the (11-20) hexagonal WHfN₂ surface in P-6m2 (slab thickness = 7.4 Å) was studied in SevenNet-l3i5 (machine-learned potential), where its surface energy equals 1.62 J/m2.

the (11-20) trigonal Zn₂HgCdS₄ surface in P3m1 (slab thickness = 3.9 Å) was studied in DFT-PBEsol, where its surface energy equals 0.29 J/m2.

the (11-20) trigonal SnHgNP surface in P3m1 (slab thickness = 5.9 Å) was studied in DFT-PBE, where its surface energy equals 0.46 J/m2.

Within EAM (force field), the (110) L10 AuPd surface (slab thickness = 6.0 Å) is found to have a surface energy of 1.31 J/m2.

the (100) orthorhombic IrPtGeSi surface in Pmn2₁ (slab thickness = 5.4 Å) was studied in DFT-PBE (remark: doubtful: it includes the strain energy of another functional's geometry), where its surface energy equals 1.67 J/m2.

Within MACE-MPA-0 (machine-learned potential), the (001) C54 TiGe₂ surface in Fddd (slab thickness = 11.0 Å) is found to have a surface energy of 1.42 J/m2.

Within r2SCAN+rVV10, the (10-10) C14 Laves phase Co₂Ta surface (slab thickness = 12.4 Å) (remark: doubtful: it includes the strain energy of another functional's geometry) is found to have a surface energy of 3.25 J/m2.

the (100) D022 NbNi₃ surface (slab thickness = 3.6 Å) was studied in DFT-PBEsol (remark: doubtful: it includes the strain energy of another functional's geometry), where its surface energy equals 2.81 J/m2.

Within SCAN, the (001) pyrite-type CdS₂ surface (slab thickness = 15.7 Å) (remark: doubtful: it includes the strain energy of another functional's geometry) is found to have a surface energy of 0.34 J/m2.

the (110) tetragonal MoGeSi surface in I4mm (slab thickness = 6.9 Å) was studied in DFT-PBEsol, where its surface energy equals 2.16 J/m2.

Within PET-OMat-S (machine-learned potential), the (11-20) trigonal NiTeSe surface in P3m1 (slab thickness = 9.3 Å) is found to have a surface energy of 0.60 J/m2.

the (110) tetragonal GaAgS₂ surface (slab thickness = 4.0 Å) was studied in AM05 (remark: doubtful: it includes the strain energy of another functional's geometry), where its surface energy equals 0.33 J/m2.